First-principles data

Crystal & Case & Functional & Remark & Result \\
\hline
N_O defect in a-Ga-Zn-O (Ga/Zn = 1/1) & charge -1, as a nitride ion, with N bonded to Ga at 1.86 Å, Ga at 1.86 Å, Ga at 1.91 Å & r²SCAN & a learned potential made the glass & highest harmonic wavenumber of the defect with the host atoms frozen 735 cm-1; net atomic charge of that N from Bader analysis -1.60 e \\
interstitial O in amorphous InGaZnO4 (cooled at 3 K/ps) & charge -2, as an oxide ion, with O bonded to Ga at 2.00 Å, Ga at 2.01 Å, In at 2.13 Å, In at 2.28 Å & r²SCAN & a learned potential made the glass & highest harmonic wavenumber of the defect with the host atoms frozen 568 cm-1; net atomic charge of that O from Bader analysis -1.32 e \\
oxygen interstitial defect in amorphous In-Ga-Zn oxide of metal composition In:Ga:Zn = 5:1:3 & charge -2, as an oxide ion, with O bonded to Ga at 1.91 Å, Zn at 1.99 Å, Zn at 2.08 Å, In at 2.30 Å & r²SCAN & a learned potential made the glass & highest harmonic wavenumber of the defect with the host atoms frozen 548 cm-1; net atomic charge of that O from Bader analysis -1.28 e \\
Cl_O defect in a-In-Ga-O (In/Ga = 1/5) & charge +1, as a chloride ion, with Cl bonded to Ga at 2.25 Å, Ga at 2.29 Å & r²SCAN & a learned potential made the glass & highest harmonic wavenumber of the defect with the host atoms frozen 290 cm-1; net atomic charge of that Cl from Bader analysis -0.55 e \\
F interstitial in amorphous In-Zn-O (In:Zn = 2:1) & charge -1, as a fluoride ion, with F bonded to Zn at 2.01 Å, Zn at 2.08 Å, Zn at 2.29 Å & r²SCAN & a learned potential made the glass & highest harmonic wavenumber of the defect with the host atoms frozen 332 cm-1; net atomic charge of that F from Bader analysis -0.80 e \\
fluorine interstitial defect in amorphous In-Ga-Zn oxide of metal composition In:Ga:Zn = 10:1:1 & charge -1, as a fluoride ion, with F bonded to In at 2.16 Å, In at 2.23 Å, In at 2.34 Å & r²SCAN & a learned potential made the glass & highest harmonic wavenumber of the defect with the host atoms frozen 368 cm-1; net atomic charge of that F from Bader analysis -0.80 e \\
Cl_O defect in a-In-Ga-O (In/Ga = 3/1) & charge +1, as a chloride ion, with Cl bonded to In at 2.49 Å, In at 2.50 Å, In at 2.50 Å, In at 2.66 Å & r²SCAN & a learned potential made the glass & highest harmonic wavenumber of the defect with the host atoms frozen 342 cm-1; net atomic charge of that Cl from Bader analysis -0.63 e \\
chlorine interstitial defect in amorphous In-Ga-Zn oxide of metal composition In:Ga:Zn = 2:1:1 & charge -1, as a chloride ion, with Cl bonded to Ga at 2.56 Å, In at 2.62 Å, In at 2.66 Å & r²SCAN & a learned potential made the glass & highest harmonic wavenumber of the defect with the host atoms frozen 249 cm-1; net atomic charge of that Cl from Bader analysis -0.68 e \\
interstitial Cl in amorphous In-Ga-Zn oxide (In:Ga:Zn = 5:1:6) & charge -1, as a chloride ion, with Cl bonded to Zn at 2.33 Å, Zn at 2.47 Å, Zn at 2.65 Å & r²SCAN & a learned potential made the glass & highest harmonic wavenumber of the defect with the host atoms frozen 288 cm-1; net atomic charge of that Cl from Bader analysis -0.69 e \\
fluorine interstitial defect in amorphous In-Ga-Zn oxide of metal composition In:Ga:Zn = 3:1:2 & charge -1, as a fluoride ion, with F bonded to Ga at 2.22 Å, In at 2.28 Å, In at 2.44 Å & r²SCAN & a learned potential made the glass & highest harmonic wavenumber of the defect with the host atoms frozen 291 cm-1; net atomic charge of that F from Bader analysis -0.82 e \\
O-site Cl dopant in amorphous InGaZnO (In/Ga/Zn = 3/1/1) & charge +1, as a chloride ion, with Cl bonded to In at 2.49 Å, In at 2.58 Å, In at 2.91 Å & r²SCAN & a learned potential made the glass & highest harmonic wavenumber of the defect with the host atoms frozen 276 cm-1; net atomic charge of that Cl from Bader analysis -0.65 e \\
N on O's site in amorphous In-Ga-Zn oxide (In:Ga:Zn = 1:4:1) & charge -1, as a nitride ion, with N bonded to Ga at 1.86 Å, Ga at 1.91 Å, In at 2.12 Å & r²SCAN & a learned potential made the glass & highest harmonic wavenumber of the defect with the host atoms frozen 699 cm-1; net atomic charge of that N from Bader analysis -1.60 e \\